Computed values

formula	case	functional	remark	result
hydroxylated monoclinic HfO2(-111), with 2.3 terminal OH and 2.3 bridging OH per nm²	reaction O-H* + HfCp(NMe2)3 → O-Hf(C5H5)(NMe2)2* + HNMe2 (HfCp(NMe2)3 = (cyclopentadienyl)tris(dimethylamido)hafnium), 1.31 nm² cell	r²SCAN+rVV10	this method missed its lab check on barriers; a lower path may exist	barrier height measured from the adsorbed state 0.25 eV; apparent barrier (transition state vs. separated reactants) -1.24 eV
bare TiN(100)	reaction [C11H19O2]* + Mo(CO)6 → [C11H19O2]Mo(CO)5* + CO at a full inhibitor layer of 2,2,6,6-tetramethyl-3,5-heptanedione (enol) (bound by Hthd → C11H19O2* + ½ H2; 1.7 per nm²), less one molecule per cell,, 1.78 nm² cell, gas at 10 Pa	transition-state theory on r²SCAN+rVV10	not checked against measurements; a lower path may exist; from a constrained structure, not a true saddle; its electronic state is in doubt; with estimated vibrations	activation energy of the reaction from the adsorbed state, from the local Arrhenius slope at 250 °C 3.95 eV; log10 of the attempt frequency for reaction from the adsorbed state in s⁻¹ at 250 °C 13.1; log10 k_fwd (k_fwd in s⁻¹, adsorbed reactant) at 250 °C -25.0; log10 of the fraction of impinging molecules that react at 250 °C -27.8